Computed values

| Formula | Symmetry | Case | Functional | max. atomic spin moment m_s [μ_B] |
|---|---|---|---|---|
| W2Ta2Se7Te | No. 6 | Fe atom occupying a Ta lattice site (next to 5 Se and 1 Te), 1 out of 4 | HSE06 | 3.196 |
| NiSr2O3Cl | - | (100) thin film, ~8 Å thick, outermost Ni replaced by V | HSE06 | 1.655 |